{"formula": "amorphous multicomponent oxide with In, Ga and Zn cations in a mole ratio of 2:1:2", "case": "O atom (bonded to 1 In, 1 Ga and 2 Zn; 2.94 Å from the defect) at an O vacancy holding one H (charge -1; as H on metal; the missing O was bonded to 1 In, 1 Ga and 1 Zn; nearest metals Ga at 1.8 Å, Zn at 2.0 Å, In at 2.5 Å, Zn at 3.0 Å and Zn at 3.3 Å)", "xc": "HSE06 on r2SCAN geometries", "remark": "such values missed their lab check; a learned potential made the glass; it may ionize in a larger cell; metals trap two of the electrons, and in HSE06 such forms are almost never as stable as charge +1; includes a lasting rearrangement of the glass; the sign means little, as η is near 1", "quadrupole coupling C_Q of ¹⁷O [MHz]": 2.26}
{"formula": "the reaction cyclo[CH(SiCl)CHCHCHCH]* → (Cp)* + SiCl* on Ru/Si-terminated CsCl-type RuSi(110)", "xc": "RPBE//rev-vdW-DF2", "activation barrier from the adsorbed reactant [eV]": 0.73}
{"formula": "amorphous multicomponent oxide with In, Ga and Zn cations in a mole ratio of 3:1:2", "case": "O atom (bonded to 2 In and 1 Zn; to 3 In and 1 Zn without the defect; 2.82 Å from the defect) at an O vacancy holding one H (charge +1; as H on metal; the missing O was bonded to 3 In and 1 Zn; nearest metals Zn at 1.8 Å, In at 2.1 Å, In at 2.5 Å, In at 2.6 Å and Zn at 3.6 Å)", "xc": "r2SCAN", "remark": "not checked against measurements; a learned potential made the glass; without the cell's charged background, about 0.2 eV higher per unit of positive charge; with the core hole its sign may differ", "initial-state O 1s binding-energy shift (relative to its element's mean in the defect-free film) [eV]": -0.28, "initial-state O 1s binding-energy shift (relative to the same atom without the defect) [eV]": 0.03}
{"formula": "the gas-phase dissociation GaMe2(NEtMe)⁻ → GaMe2⁻ + NEtMe", "xc": "ωB97M-V//ωB97X-D3(BJ)", "remark": "not checked against measurements; the ion is at best metastable", "dissociation energy at 0 K [eV]": 2.17}